First-principles data

In3Al2NP4 (Cm), (010) surface, 7.8 Å film by r2SCAN+rVV10 → surface energy 0.96 J/m²
titanium disulphide (No. 164) by rVV10 → lattice constant a 3.440 Å, lattice constant c 5.724 Å; vs observed: a = 3.408, c = 5.701 Å (CdI2 type)
Ga₅P₂As₂Sb(100) (No. 5), 4.5 Å film by PBEsol+D3(BJ) (remark: doubtful: it includes the strain energy of another functional's geometry) → surface energy 1.42 J/m²
yttrium orthoniobate(010) (No. 13), 10.8 Å film by r2SCAN → calculated band gap 3.69 eV; vs observed: bulk YNbO4 (C2/c): optical gap = 4.1 eV (absorbance spectrum)
Au₄Cu intermetallic (No. 87), (100) slab, 12.8 Å film by PET-OMat-S (machine-learned potential) → surface energy 1.04 J/m²; vs observed: Cu0.2Au0.8 (alloy): mean surface energy = 1.14 J/m² (1123 K)
palladium nickel nitride PdNi₃N (No. 12) by HSE06 → density of states within about 0.4 eV of the Fermi level 0.570 states/eV per atom
Zr₅TaC₂N₄ (No. 187), neutral vacant N site (6-fold site), 48-atom cell, from the pure elements by r2SCAN+D3(BJ) → formation energy 3.55 eV
Mo₄Al₃ intermetallic (No. 139), neutral vacant Al site (next to 4 Al and 10 Mo), 35-atom cell, Al-rich by HSE06 (remark: doubtful: it includes the strain energy of another functional's geometry) → formation energy 3.60 eV